{"compound": "bare NiSi(010), in the setting Pnma, whose b is the shortest axis", "system": "surface Ni atom (bonded to 4 Si, and to Cl of the adsorbate; 0.1 Å above the adsorbate-free surface's top heavy atom) beside intact adsorbed BCl3, coverage 0.89 per nm²", "method": "r2SCAN+rVV10", "remark": "the thin slab distorts; the surface is metastable, as it has a lower form; at best metastable, as a reacted form is lower", "smallest bond length d(Ni–Si) [Å]": 2.25, "longest Ni–Si bond length [Å]": 2.38, "length of the Ni-Cl bond to the adsorbed species [Å]": 2.40}